We ran r²SCAN+rVV10 on Bi6TeO12 (space group R-3, rhombohedral) (T = 600 K) and found that its median free path (heat carriers) is 9.4 nm, its median speed (heat carriers) is 2.0 km/s and its median lifetime (heat carriers) is 4.4 ps.
We ran r²SCAN on La3MgO (space group Pm-3m, cubic) and found that its superconducting temperature at other mu star (0.10) is 0.85 K and its superconducting temperature at other mu star (0.16) is 0.18 K.
When GaAl3As4 (space group P-43m) is calculated with r²SCAN, the strongest infrared line is 354 cm-1, the strongest infrared line's intensity is 1651 km/mol, the total infrared intensity is 2433 km/mol and the highest polar longitudinal frequency is 395 cm-1.
When MgCdS2 (space group P-4m2, tetragonal) is calculated with r²SCAN, the mean longitudinal polar phonon is 41 meV.